Calculated properties

Ba₂NiGe₂ (space group P-1) / r2SCAN meta-GGA / net magnetic moment: 0.00 μB/atom
PbGa₂O₄ (space group Ama2) / HSE06 hybrid DFT / net magnetic moment: 0.00 μB/atom
Pt₂CuB (space group P6₃/mmc) / r2SCAN meta-GGA / net magnetic moment: 0.00 μB/atom
CaTaAsO6 (space group Pna21) / r2SCAN meta-GGA / net magnetic moment: 0.00 μB/atom
Mg₃Mo₆As₂Se₆ (space group R-3) / r2SCAN meta-GGA / net magnetic moment: 0.00 μB/atom
Fe₇B₂ (space group Cmmm) / r2SCAN meta-GGA / net magnetic moment: 1.93 μB/atom
Ti₂AgC (space group P4/nmm) / r2SCAN meta-GGA / net magnetic moment: 0.00 μB/atom
Sn₂O (space group Ibam) / r2SCAN meta-GGA / net magnetic moment: 0.00 μB/atom
BaSc5Ru4 (space group P4/nmm) / DFT (PBEsol) / net magnetic moment: 0.00 μB/atom
BaSr₈CaSi₄Se₈ (space group Pmn2₁) / r2SCAN meta-GGA / net magnetic moment: 0.00 μB/atom
Co₂Pt₃Cd (space group P4/mmm) / r2SCAN meta-GGA (remark: the magnetic order is undecided) / net magnetic moment: 0.00 μB/atom
GaF (space group Fm-3m) / r2SCAN meta-GGA / net magnetic moment: 0.00 μB/atom
Lu₆Rh₈O₂₁ (space group C2/c) / r2SCAN meta-GGA (remark: the magnetic order is undecided) / net magnetic moment: 0.03 μB/atom
Y₃B₁₂Se₂ (space group I4/mmm) / r2SCAN meta-GGA / net magnetic moment: 0.00 μB/atom
Cs₂WO(O₂)F₄ (space group Cmc2₁) / r²SCAN+rVV10 / net magnetic moment: 0.00 μB/atom
LiTlBa₂Mg₄Cr₂O₈(PO₄)₄ (space group R3) / r2SCAN meta-GGA / net magnetic moment: 0.00 μB/atom